Calculated properties

Mg<sub>2</sub>TiGeO<sub>6</sub> (space group C2/m) by HSE06 → calculated energy gap 3.83 eV
Na<sub>2</sub>ThP<sub>2</sub> (space group P-3m1), uniaxially strained by +4.5% along [0001], zero transverse strain by LDA+SOC → calculated energy gap 1.27 eV
NaK2Br3 (space group I4/mmm) by DD-r2SCANH → calculated energy gap 7.37 eV
Sc2SbTe (space group P-6m2) by rSCAN → calculated energy gap 0.00 eV
SnSTe (space group R-3m), with the lattice vectors of TiSTe by HISS → calculated energy gap 0.00 eV
Pt<sub>7</sub>Ni<sub>2</sub> (space group P-31m), under 7.5 GPa by vdW-DF-cx → calculated energy gap 0.00 eV
ScB<sub>2</sub>C<sub>2</sub> (space group I4/mcm) by PBEsol → calculated energy gap 0.00 eV
CaAuZn<sub>2</sub>Ge (space group I4mm) by r2SCAN → calculated energy gap 0.00 eV
Li<sub>5</sub>AuCu<sub>4</sub> (space group Cmmm) by HSE06 → calculated energy gap 0.00 eV
YGa (space group Cmcm), on the lattice of YSi by r2SCAN → calculated energy gap 0.00 eV
TaWPd<sub>6</sub> (space group Cmmm) by LDA → calculated energy gap 0.00 eV
Ti<sub>3</sub>WAl<sub>2</sub> (space group P-3m1) by LDA (VWN) → calculated energy gap 0.00 eV
Mg2SeTe (space group I-42d), +2.4% biaxial strain in the (001) plane by mTASK → calculated energy gap 4.86 eV
Fr2Mn2BrCl5 (space group Amm2) by r2SCAN (remark: not the ground state) → calculated energy gap 2.46 eV
Cd<sub>3</sub>Se<sub>2</sub>Te (space group P3m1), +1.5% biaxial strain parallel to (0001) by HSE06 → calculated energy gap 1.02 eV
YAsSe<sub>4</sub> (space group P-1), under 0.5 GPa by rVV10 → calculated energy gap 0.23 eV